compound  system  theory  remark  Gibbs energy of reaction at 25 °C [kJ/mol]
H3PO4 + Si(OH)2(OSiH3)(CH2SiH3) → Si(OH)2(CH2SiH3)(OP(O)(OH)2) + SiH3(OH) in water  un-ionized molecules at 1 M in pure water, without explicit solvation  DLPNO-CCSD(T)/CBS//B3LYP-D4 plus ωB97M-V/SMD solvation  checked against only a few measurements  7.6